Simulation summary

Task: estimate the PET-OMat-S (machine-learned potential) result for AgCu$_2$Au$_9$ in No. 65.
Answer: bulk modulus K 128 GPa

Q: What does r²SCAN+rVV10 give for a neutral tungsten monovacancy (VW) in W2TiMoTe8 in #187 (calculated in a cell of 36 atoms)?
A: The density of states within about 0.4 eV of the Fermi energy is 0.473 states/eV per atom.